DFT results

crystal, symmetry, system, method, result
monoclinic CdZnSe₂ (3 0 1̄), Cm, "terminated by Se over Cd₂Zn₂Se₃, from the bulk band edges", r2SCAN+rVV10, ionization energy 5.89 eV
β-protactinium trihydride (1 0 0), Pm3̄n, terminated by 2 H over Pa₃H₄, DFT-r2SCAN, work function 2.88 eV